Calculated properties

MgPbSn2Te4 (space group P2/m), Sb_Pb defect, substituted fraction x = 1/4 by HSE06 (remark: doubtful) => M_tot per cell 1 μ_B
trirutile O6Ta2Zn, Ni_Zn defect, substituted fraction x = 1/4 by PBEsol => M_tot per cell 2 μ_B, largest on-site spin moment 1.563 μ_B
S3Ti (space group P21/m), Mn_S defect (site 1 of 3), substituted fraction x = 1/24 by r²SCAN+rVV10 => M_tot per cell 3.014 μ_B, largest on-site spin moment 3.924 μ_B
Cu2HgSnTe4 (space group I-42m), Cr substituting for Sn, 1 in 4 by PBEsol => M_tot per cell 2.067 μ_B, largest on-site spin moment 2.768 μ_B
Cd2S2TeZn (space group Cm), neutral V_Zn defect, supercell of 36 atoms by LDA => M_tot per cell 0.000 μ_B, largest on-site spin moment 0.000 μ_B
NdPt2 (space group Fd-3m), Y_Nd defect, substituted fraction x = 1/8 by PBEsol => M_tot per cell 23 μ_B, largest on-site spin moment 3.090 μ_B
InPd2SbTi2 (space group Fdd2), neutral V_Ti defect, supercell of 24 atoms by r2SCAN (remark: doubtful: the moment doesn't fit the electron count, so bands are partly filled on this k-mesh) => M_tot per cell 3.456 μ_B, largest on-site spin moment 0.549 μ_B
cubic perovskite Cl3MnTl (space group Pm-3m), I_Cl defect, substituted fraction x = 1/18 by PBEsol => M_tot per cell 0.000 μ_B, largest on-site spin moment 4.271 μ_B
H6AsNO4 (space group I-42d), Sn substituting for As, 1 in 4 by PBEsol (remark: doubtful: it relaxed to a cell whose proportions differ from the given one's by over 8%) => M_tot per cell 1 μ_B, largest on-site spin moment 0.146 μ_B
S8TiVZr2 (space group P2/m), Cl_S defect (site 4 of 4), substituted fraction x = 1/16 by HSE12 => M_tot per cell 3 μ_B, largest on-site spin moment 1.801 μ_B
NaGaAs (space group C2/m), neutral Ga-on-As antisite, 36-atom cell by HSE06 (remark: doubtful) => M_tot per cell 0.250 μ_B, largest on-site spin moment 0.034 μ_B
wurtzite InN, Mo_In defect, substituted fraction x = 1/18 by PBEsol (remark: doubtful: the moment doesn't fit the electron count, so bands are partly filled on this k-mesh) => M_tot per cell 1.445 μ_B, largest on-site spin moment 0.899 μ_B
Fe-langasite Fe3O14SbSi2Sr3, Mn_Fe defect, substituted fraction x = 1/6 by PBEsol (remark: not the ground state) => M_tot per cell 27 μ_B, largest on-site spin moment 3.696 μ_B
CaAl2O4 (space group P21/m), K substituting for Ca, 1 in 4 by PBEsol+D3(BJ) (remark: doubtful: the moment doesn't fit the electron count, so bands are partly filled on this k-mesh) => M_tot per cell 0.866 μ_B, largest on-site spin moment 0.106 μ_B
wurtzite CdTe, Mn_Cd defect, substituted fraction x = 1/18 by N12 => M_tot per cell 5 μ_B, largest on-site spin moment 4.126 μ_B
Co2NbTe3 (space group P21/m), neutral Co_i defect, supercell of 24 atoms by HISS => M_tot per cell 13.88 μ_B, largest on-site spin moment 1.963 μ_B